When an O atom (bonded to C, and to Hf of the surface) of intact adsorbed benzaldehyde on OH-terminated m-HfO2(-111) (terminal OH: 2.3 nm⁻², bridging OH: 2.3 nm⁻²) (coverage 0.76 per nm²) is calculated with r²SCAN+rVV10, the bond length d(O-C) is 1.23 Å, the oxygen–hafnium bond distance to the surface is 2.28 Å and the height above the topmost non-hydrogen atom of the adsorbate-free surface is 0.6 Å.
When the gas-phase reaction B(NEtMe)3 + H2O → B(NEtMe)2(OH) + HNEtMe is calculated with transition-state theory on PBE0-D3(BJ) (remark: not checked against measurements; the barrier from the reactants' complex may be much higher), the log10 of the effective first-order rate constant in s⁻¹ for 100 Pa of coreactant at 200 °C is -8.5, the log10 of the effective first-order rate constant in s⁻¹ for 100 Pa of coreactant at 300 °C is -6.5 and the log10 of the effective first-order rate constant in s⁻¹ for 100 Pa of coreactant at 400 °C is -5.2.
We ran r²SCAN+rVV10 on polar orthorhombic HfO2 (space group 29) with cation-site Gd at 6.25% and compensating O vacancies on 1.56% of the O sublattice ((001) film at +2% biaxial strain, one quasi-random Hf30Gd2O63 cell) and found that its effective coordination number of gadolinium is 6.4, its mean bond length around Gd is 2.308 Å, its effective coordination number of hafnium is 6.5, its mean bond length around Hf is 2.140 Å, its effective coordination number of oxygen is 3.3 and its mean bond length around O is 2.145 Å.
When a short-circuited metal-insulator-metal stack (metal: V(110), insulator: wurtzite AlN(0001)) (8 cation planes thick, bcc V strained to fit the film, abrupt single-domain model) is calculated with PBEsol on r²SCAN+rVV10 geometries (remark: the same calculation in r2SCAN+rVV10 missed its lab check; includes any change in the interface's bonding), the change in electron Schottky barrier height on polarization reversal (P away from minus toward the electrode) is -0.97 eV.
When cleavage of the IrOBr2–O bond in gas-phase IrO2Br2 is calculated with B2GP-PLYP-D3(BJ)//ωB97X-D3(BJ) (remark: not checked against measurements; spin-contaminated), the bond dissociation energy D_0 is 3.17 eV.
We ran CCSD(T)//ωB97X-D3(BJ) on the gas-phase conversion of Ga(CH3)3 to Ga(SiHCl2)(CH3)2 via silylation by SiH2Cl2 with release of CH4 (remark: not checked against measurements; its basis overbinds saddles with such heavy atoms, so the barrier is probably too low) and found that its enthalpy barrier at 298 K with respect to the free reactants on the singlet potential energy surface is 138.2 kJ mol⁻¹.
When Cl adsorbed on clean Mo(100), coverage 2.5 nm⁻² (0.79 nm² cell) is calculated with r²SCAN+rVV10 (remark: r2SCAN+rVV10's magnetism here may be an artefact), the number of back bonds broken in the simulation cell is 0.0.
We ran r²SCAN on HSE06 geometries on O on N's site next to P on Si's site in β-Si3N4 (space group P63/m) (charge -1, spin 1/2, on the N site with 3 Si at a mean 1.73 Å, about C1 symmetry, nucleus: N with 2 Si at 1.64 to 1.65 Å, 2.45 Å from the atom with the most spin) (remark: this charge is never the stable one; in a test radical the isotropic part was over 25% off the all-electron value) and found that its isotropic part of the nitrogen-14 hyperfine tensor is 38.0 MHz and its b(¹⁴N) in A∥ = a + 2b is 4.76 MHz.
When Pt-for-Pd substitution in amorphous Pd78Cu6Si16 (mean over sites) is calculated with DFT (r2SCAN) (remark: not checked against measurements; a learned potential made the glass), the energy of substitution with Pt and Pd chemical potentials taken from the bulk elements is -0.04 eV.
When a defect pair of an O interstitial and a Si antisite on the C site (O_i–Si_C) in 4H-silicon carbide (4H polytype, charge 0, C1 symmetry, local vibrational mode: the 3rd highest of 3 found about its light atoms, an asymmetric Si-Si-Si stretch, in a phonon gap) is calculated with RPBE at r²SCAN's lattice (remark: its lab check passed, but had no case like this; the structure changed as it relaxed), the harmonic frequency is 648 cm-1.
When a defect pair of a H interstitial and C substituting for Al (H_i–C_Al) in α-aluminum oxide (charge 0, atom: C with 1 H at 1.04 Å and 3 O at 1.45 Å, part of the defect) is calculated with r²SCAN ΔSCF (remark: such values missed their lab check), the C 1s initial-state CLS vs. C_Al (q = +1) is -2.99 eV.
When the reaction aniline → NHPh* + H* (by N-H scission) on bare Ru(10-10) (0.92 nm² cell) is calculated with RPBE//r²SCAN+rVV10 (remark: not checked against measurements; its electronic state is in doubt; r2SCAN+rVV10's magnetism here may be an artefact), the reaction energy to the adsorbed products relative to the separated reactants (annealed surface) is -1.24 eV.
We ran r²SCAN+rVV10 on the reaction O-Hf(NEtMe)3* + O3 → O-Hf(NEtMe)2(NMeCHMe-OOOH)* (oxidant's insertion; following O-H* + Hf(NEtMe)4 → O-Hf(NEtMe)3* + HNEtMe; the grafted Hf is bonded to one O and one OH of the surface) on low-cristobalite SiO2(101) with 4.9 single silanol groups per square nanometre (1.63 nm² cell) (remark: not checked against measurements; a higher saddle may lie on the way; a spin crossing wasn't calculated; one determinant describes ozone poorly) and found that its ΔE‡ measured from the infinitely separated reactants is -1.18 eV and its reverse activation energy from an intermediate is 1.40 eV.
We ran r²SCAN+rVV10 on the reaction Ga(CH3)2* → GaCH3* + CH3(g) (desorption of a radical) at a surface P atom on otherwise clean InP(110) surface (1.47 nm² cell) and found that its length of the Ga-C bond before it breaks is 1.96 Å.
When the gas-phase dissociation SnMe2(NH2)⁺ → SnMe(NH2) + CH3⁺ is calculated with ωB97M-V//ωB97X-D3(BJ) (remark: not checked against measurements), the D(0 K) is 4.79 eV.
When amorphous In-Al oxide (In:Al = 2:1) is calculated with DFT (r2SCAN) (remark: a learned potential made the glass; not checked against measurements), the fraction of In atoms with coordination number 4 is 5 %, the fraction of In atoms with coordination number 5 is 44 %, the fraction of In atoms with coordination number 6 is 49 % and the fraction of In atoms with coordination number 7 is 2 %.
We ran B2GP-PLYP-D3(BJ)//ωB97X-D3(BJ) on the gas-phase dissociative ionization e⁻ + MoF3 → MoF2⁺ + F + 2 e⁻ (remark: not checked against measurements) and found that its 0 K thermochemical threshold energy is 14.18 eV.
When *CH3NH2 → *CH2NH2 + *H on Al3Ta(110) (Al-terminated) is calculated with rev-vdW-DF2, the C–H distance in the transition state, breaking bond is 1.50 Å, the imaginary frequency of the transition state (magnitude, rigid slab) is 1363 cm-1, the Q_ads^TS (Bader, net) is -0.75 e and the ZPE difference between transition state and initial state is -0.18 eV.
When the gas-phase dissociative ionization e⁻ + GeF4(py) → GeF3(py)⁺ + F + 2 e⁻ (py: pyridine) is calculated with ωB97M-V//ωB97X-D3(BJ) (remark: not checked against measurements), the 0 K thermochemical threshold energy is 11.43 eV.
When gaseous TaF(OH)⁺ (triplet, cation of: fluoro(hydroxo)tantalum) is calculated with r²SCAN-D4//ωB97X-D3(BJ) (remark: the singlet is spin-contaminated, so the true gap is probably about twice this), the electronic energy of the singlet state with respect to the triplet state is 0.13 eV.
We ran HSE06 on r²SCAN geometries on an O atom (bonded to 3 In and 1 Zn; 2.77 Å from the defect) at interstitial H (charge +1; as a hydroxyl; nearest metals In at 2.6 Å, In at 2.6 Å, In at 2.8 Å, Ga at 3.3 Å and In at 3.3 Å) in InGaZnO4 in the amorphous state (remark: such values missed their lab check; a learned potential made the glass) and found that its ¹⁷O quadrupole coupling C_Q (eQV_zz/h) is 2.58 MHz.
We ran rev-vdW-DF2 on an adlayer of (CH3)3CN on W(110) (1.78 nm² cell) (remark: not checked against measurements) and found that its integral formation energy per adsorbate at 3.9 nm⁻² coverage, vs. CH4(g), NH3(g) and H2(g) is 1.16 eV.
We ran DFT (r2SCAN) on an O atom (neighbours Ga at 1.82 Å (which has 5 O), In at 2.04 Å (5 O), In at 2.12 Å (6 O); 2.85 Å from the defect) at interstitial H (charge -1; as H on metal; nearest metals In at 2.0 Å, In at 2.0 Å, In at 2.8 Å, In at 2.9 Å and In at 3.0 Å) in a-InGaZnO (In:Ga:Zn = 3:1:1) (remark: not checked against measurements; a learned potential made the glass; usually not the lowest form at this charge; includes a lasting rearrangement of the glass; without the cell's charged background, about 0.2 eV higher per unit of positive charge; with the core hole its sign may differ) and found that its O 1s XPS binding energy shift (initial-state approximation) referenced to the mean of all O sites in the defect-free film is -0.39 eV and its defect-induced initial-state shift in the O 1s binding energy of the same atom is -0.44 eV.
When NiAs-type BiRh (space group P63/mmc) (r2SCAN structure) is calculated with r²SCAN + Boltzmann transport with a constant mean free path (remark: not checked against measurements; the lattice has imaginary phonons at 295 K in one or more functionals), the transverse orbital magnetoresistance Δρ/ρ at Bλ = 100 T nm (averaged over three axes) is 1.1 %, the transverse orbital magnetoresistance Δρ/ρ at Bλ = 1000 T nm (averaged over three axes) is 26 %, the longitudinal orbital MR (three-axis average, field × mean free path = 100 T nm) is 0.85 % and the longitudinal orbital MR (three-axis average, field × mean free path = 1000 T nm) is 13 %.